Simulation summary

We ran LDA on Te substituting for Se (TeSe) (6-fold site) in Nb₃Se₄ (P6₃/m, no. 176) (1/24 substitution) and found that its N(E) within ~0.4 eV of E_F is 0.479 states/eV per atom. We ran HSE06 on the (100) face of Ti₂In₅ (P4/mbm, no. 127) (9.9 Å thick) and found that its workfunction is 3.91 eV. When PtSe₄ (P2₁/c, no. 14) is calculated with rVV10, the formation energy is -0.14 eV atom⁻¹. We ran PBEsol on In₃Te₂S₂ (P1̄, no. 2) and found that its N(E) within ~0.4 eV of E_F is 0.253 states/eV per atom. When Mn₂CoCuZn₄ (Pmmm, no. 47) is calculated with PBEsol, the volume per atom is 12.4 Å3/atom. When a sheet of ZrTi2Se6 is calculated with HSE06, the electron affinity χ is 5.17 eV. When Ru₄Co (R3̄m, no. 166) is calculated with PBEsol, the polycrystalline transverse sound velocity is 3.904 km s⁻¹ and the Debye temperature (elastic) is 550.8 K. When GaAlBAs3 (Imm2) is calculated with HSE06, the formation energy is -0.21 eV atom⁻¹.